* amorphous HfO2 with 6.7 F per nm², MoO2Cl2 adsorbed on a full inhibitor layer of (dimethylamino)trimethylsilane (bound by SiMe3(NMe2) + F* → C2H6N* + SiC3H9F; 2.5 per nm²), 1.19 nm² cell, gas at 10 Pa: transition-state theory on r²SCAN+rVV10 (remark: not checked against measurements; one patch of a glass that a learned potential made; the slab has a lower form; with estimated vibrations) lg θ_eq for molecular adsorption at 400 °C, with no reactions considered -4.2
* bare tungsten(110), bis(acetylacetonato)dioxomolybdenum adsorbed on a full inhibitor layer of bis(dimethylamino)dimethylsilane (bound by SiMe2(NMe2)2 → SiC4H12N* + C2H6N*; 1.3 per nm²), less one molecule per cell,, surface cell area 1.48 nm², p = 10 Pa: transition-state theory on r²SCAN+rVV10 (remark: not checked against measurements; with estimated vibrations) lg θ_eq for molecular adsorption at 250 °C, with no reactions considered 0.0
* TiN(111), with a full layer of O in the places of the next N, and H on one O in three, carrying the product of O-H* + MoOF4 → O-MoOF3* + HF, H2 adsorbed, 0.93 nm² cell, gas at 10 Pa: transition-state theory on r²SCAN+rVV10 (remark: not checked against measurements) lg θ_eq for molecular adsorption at 250 °C, with no reactions considered -6.8
* amorphous SiO2 film surface with an areal OH density of 4.1/nm², (tert-butylimido)tris(dimethylamido)tantalum adsorbed on a full inhibitor layer of (dimethylamino)trimethylsilane (bound by SiMe3(NMe2) + H* → SiC3H9* + C2H7N; 2.8 per nm²), surface cell area 1.45 nm², p = 10 Pa: transition-state theory on optB88-vdW//r²SCAN+rVV10 (remark: not checked against measurements; one patch of a glass that a learned potential made; the slab has a lower form; with estimated vibrations) lg θ_eq for molecular adsorption at 250 °C, with no reactions considered -7.8
* bare Cu(111), bis(ethylcyclopentadienyl)ruthenium adsorbed on a full inhibitor layer of butyltrihydroxysilane (bound by Si(nBu)(OH)3 → SiC4H11O3* + ½ H2; 5.4 per nm²), 1.48 nm² cell, gas at 10 Pa: transition-state theory on r²SCAN+rVV10 (remark: not checked against measurements; the reference layer relaxed to a lower form; with estimated vibrations) lg θ_eq for molecular adsorption at 250 °C, with no reactions considered -10.0
* bare ruthenium(0001), bis(ethylcyclopentadienyl)ruthenium adsorbed on a full inhibitor layer of phenol (bound by phenol → C6H5O* + ½ H2; 2.5 per nm²), surface cell area 1.57 nm², p = 10 Pa: transition-state theory on r²SCAN+rVV10 (remark: not checked against measurements; with estimated vibrations) lg θ_eq for molecular adsorption at 250 °C, with no reactions considered -6.0